{"formula": "bare W(110) versus amorphous SiO2 with 4.1 OH per nm²", "case": "initial uptake of bis(cyclopentadienyl)dimethylhafnium after the inhibitor bis(dimethylamino)dimethylsilane (100 Pa; a full layer wherever it stays), precursor at 10 Pa", "xc": "transition-state theory on optB88-vdW//r²SCAN+rVV10 (no better than guessing on published processes)", "remark": "r2SCAN+rVV10 missed its lab check on sticking probabilities; first steps on ideal surfaces, not a film's selectivity; one patch of a glass that a learned potential made; the limits are for a further step that takes 1 s or no time; the slab has a lower form; this approach missed its lab check on selectivity; uptake on SiO2 is rough; uptake on W(110) is rough", "lower bound on the orders of magnitude by which uptake is faster on W(110) than on SiO2 at 150 °C": -15.1, "lower bound on the orders of magnitude by which uptake is faster on W(110) than on SiO2 at 250 °C": -14.8, "lower bound on the orders of magnitude by which uptake is faster on W(110) than on SiO2 at 350 °C": -14.7, "upper limit of log10(R_W(110)/R_SiO2) for uptake at 150 °C": -8.7, "upper limit of log10(R_W(110)/R_SiO2) for uptake at 250 °C": -7.3, "upper limit of log10(R_W(110)/R_SiO2) for uptake at 350 °C": -6.4}